DFT results

PuMg$_2$Bi$_2$ in P-3m1 by r2SCAN+rVV10 => magnetization 0.47 T, spin polarization at E$_F$ 99 %
Hf$_2$NbFe in P4/mmm by r2SCAN => magnetization 0.084 T, spin polarization at E$_F$ 13 %
V$_2$CrFe in P4/mmm by r2SCAN => magnetization 0.14 T, spin polarization at E$_F$ -6 %
CoPa$_6$Cl$_{15}$ in Im-3m by r2SCAN+U+rVV10 => magnetization 0.036 T
La$_5$ZnSi$_2$ in I4/mcm by r2SCAN => magnetization 0.024 T, spin polarization at E$_F$ -13 %
K$_6$FeBr$_8$ in I4/mmm by r2SCAN+U+rVV10 => magnetization 0.087 T
Ni$_4$Pt$_3$ in R3 by r2SCAN => magnetization 0.58 T, spin polarization at E$_F$ -74 %
U$_2$PuO$_6$ in Immm by r2SCAN+U => magnetization 0.77 T
CeYAs$_2$ in R-3m by r2SCAN+rVV10 => magnetization 0.10 T, spin polarization at E$_F$ 85 %
Ni17Ge4Se4 in P4mm by r2SCAN+rVV10 => magnetization 0.005 T, spin polarization at E$_F$ 2 %
Cs3VCl6 in P21/c by r2SCAN+U+rVV10 => magnetization 0.069 T
HfTi2Pd2 in I4/mmm by r2SCAN => magnetization 0.041 T, spin polarization at E$_F$ -7 %